DFT results

With PBE+D3(BJ), we obtain for Si substituting for I (site 4 of 4) in triclinic KIO3 (P1) (25% Si) (remark: doubtful) a total magnetization of the cell of 0.000 μ_B and a highest spin moment of any atom of 0.000 μ_B.
With r2SCAN, we obtain for the (001) face of Ag₂HgSr (No. 63) (film thickness 11.3 Å) a calculated band gap Eg of 0.00 eV.
With r2SCAN, we obtain for a neutral N vacancy (site 1 of 3) in ZrTi7N4 (Amm2) (24-atom cell, from the pure elements) a ΔEf of 4.60 eV.
Calculations on a neutral arsenic vacancy defect (Vac_As) in B8 aluminium arsenide (supercell of 72 atoms, under arsenic-rich conditions) with PBE (remark: doubtful: it includes the strain energy of another functional's geometry) yield a ΔEf of 1.33 eV.
Calculations on the (010) surface of TiSi (Cmmm) (10.3 Å film) with LDA yield a density of states within about 0.2 eV of the Fermi energy of 0.732 states/eV per atom.
Calculations on tellurium incorporated on the sulfur sublattice (Te_S) in 2H-moly disulfide (1 of 16 replaced) with PBE+D3(BJ) yield a calculated largest energy gap near the Fermi level of 0.704 eV and a calculated energy separation between the highest filled and lowest empty states of 0.704 eV.
Experiment gives Si0.5Ge0.5 (alloy, amorphous) an optical gap of 1.43 eV (film, hydrogenated a-Si,Ge:H, about 50 at.% Ge, magnetron sputtered, Tauc plot). With LDA, we obtain for ordered Si₀.₅Ge₀.₅ (No. 12) a calculated band gap Eg of 0.48 eV.
With r2SCAN, we obtain for AlInMgO₄ (No. 160) a volume per atom of 11.1 Å^3/atom.
With PET-OMAD-S (machine-learned potential), we obtain for a neutral sulfur vacancy defect (Vac_S) (site 2 of 5) in Mg₆S₅Se (No. 156) (36-atom supercell, elemental reference states) a ΔEf of 4.24 eV.
Calculations on the (001) face of Pd₃Ti₂ (No. 63) (film thickness 9.1 Å) with PBEsol yield a work function of 4.44 eV.
Calculations on the (010) face of GeN₄Si₂ (No. 11) (film thickness 5.9 Å) with PBE (remark: doubtful: it includes the strain energy of another functional's geometry) yield a surface energy of 2.31 J/m2.
In the lab, ZrN (Fm-3m) shows a work function of 3.9 eV. With PBEsol, we obtain for the (10-10) face of zirconium(III) nitride (No. 194) (film thickness 11.0 Å) a work function of 3.42 eV.